Simulation summary

We ran GGA-PBEsol on the band of the bend of OH bonded to two Hf (the 3rd highest in wavenumber of 3 such; one mode per cell) at the reacting site after the step O-H* + HfCl4 → O-HfCl3* + HCl on hydroxylated monoclinic HfO2(-111), with 2.3 terminal OH and 2.3 bridging OH per nm² (1.3 nm² cell) (remark: not checked against measurements; the product may have lower forms; rough, from few k-points) and found that its integrated IR absorption intensity per cell, summed over both in-plane polarisations is 230 km/mol.
When the band of the O-H stretch of weakly hydrogen-bonded OH bonded to two Zn (the lower in wavenumber of 2 such; one mode per cell) at the reacting site before the step O-MoO2Cl* + H2O → O-MoO2(OH)* + HCl (earlier: MoO2Cl2 binds at O-H and loses Cl as HCl) on amorphous InGaZnO4 with 6.9 OH per nm² (1.2 nm² cell) is calculated with r2SCAN+rVV10 (remark: one small patch, and a learned potential made the glass), the average length of the bonds undergoing the stretching vibration is 0.969 Å, the Cartesian IFC between the bonded atoms in the bond direction is 46.7 eV/Å² and the HB length (H...O) is 2.25 Å.